DFT results

DFT-HSE06 run on corundum (aluminum(III) oxide), defect pair of La replacing Al and F replacing O (La_Al–F_O), charge 0, spin 1/2, about C1 symmetry, nucleus: O with 4 Al at 1.86 to 2.07 Å, 2.03 Å from the atom with the most spin (remark: this charge is never the stable one) finished: oxygen-17 hyperfine interaction tensor eigenvalue closest to zero = -95.5 MHz, intermediate-magnitude principal value of the ¹⁷O hyperfine tensor = -95.7 MHz, principal component of A(¹⁷O) with the largest absolute value = -119 MHz, A_iso^core(¹⁷O) = 4.52 MHz
PBEsol on r²SCAN geometries run on ZrC in Fm-3m, dissolved Zn, rich limits set by the pure elements or spontaneous vacancies, ignoring other compounds (remark: not checked against measurements) finished: equilibrium Ea for interstitial diffusion from the ground-state site, Zr-rich = 5.24 eV, equilibrium Ea for interstitial diffusion from the ground-state site, C-rich = 4.27 eV
harmonic transition-state theory on rev-vdW-DF2 run on IrF6* + H* → IrF5* + HF* on Ir(211) (5.5 H/nm² precoverage), 1.09 nm² of surface per periodic cell (remark: this method missed its lab check on clean surfaces' barriers; only an estimate, as no saddle converged; may be too fast, as any rise to the separated fragments isn't counted) finished: log10 of the forward rate constant in s⁻¹ at 200 °C, per site at unit coverages = 5.3, log10 of the forward rate constant in s⁻¹ at 300 °C, per site at unit coverages = 6.8, log10 of the forward rate constant in s⁻¹ at 400 °C, per site at unit coverages = 7.8
HSE06-D3(BJ)//r²SCAN+rVV10 run on dried amorphous SiO2, with strained, exposed Si and 1.4 free OH per nm², reaction O-H* + AlMe3 → O-AlMe2* + CH4 (first ligand exchange), cell cross-section 1.45 nm² parallel to the surface (remark: not checked against measurements; one patch of a glass that a learned potential made) finished: adsorption energy before reaction, E(adsorbed) − E(separated) = -1.07 eV, E_rxn (separated products vs. separated reactants) = -2.31 eV, product-complex energy relative to the separated reactants (products adsorbed, not yet desorbed) = -2.41 eV, desorption energy of the gas-phase product = 0.11 eV
RPBE run on adsorbed titanium cluster of 4 atoms on clean RuAl(110), best structure from the search, no reaction with the substrate (remark: the same calculation in r2SCAN+rVV10 missed its lab check) finished: binding energy per atom relative to isolated adatoms (positive = bound) = -0.29 eV, E_(N−1) + E1 − EN (adsorbed clusters and isolated adatom) = -0.47 eV, E/atom above the bulk metal = -0.27 eV, Eb/n relative to isolated gas-phase atoms (positive = bound) = 5.08 eV, binding energy relative to separate adsorbed clusters of 2 and 2 atoms (positive if bound) = -0.71 eV
DFT-HSE06 run on c-elemental silicon, defect pair of In on a lattice site and Au on a lattice site (In_Si–Au_Si), q = 0, S = 1, approx. C3v (remark: the ground state is unsure) finished: summed spin population Σρ(Au) = 0.31 electrons, summed spin population Σρ(In) = 0.01 electrons, summed spin population Σρ(Si) = 1.68 electrons
RPBE at r²SCAN's lattice run on wurtzite gallium mononitride, defect pair of Li at an interstitial site and Fe replacing Ga (Li_i–Fe_Ga), charge 0, Cs symmetry, local vibrational mode: the highest of 6 finished: harmonic vibrational frequency = 783 1/cm
DFT-r2SCAN run on 3C-SiC crystal (F-43m) with 1.5×10²¹ cadmium atoms per cubic centimeter incorporated on 3.12% of its carbon sites, periodic dopants in charge state q = 0, undoped lattice parameters from r2SCAN, w/o SOC (remark: not checked against measurements; its carriers are neither clearly free nor bound) finished: shift upon doping of the lowest component of the split minority-spin CBM = -0.125 eV, spectral wt. (lowest CB-edge sublevel, minority spin) = 27 %, shift of the second-lowest minority-spin CBM-derived level upon doping = 0.243 eV, minority-spin spectral weight of the second-lowest CBM sublevel = 63 %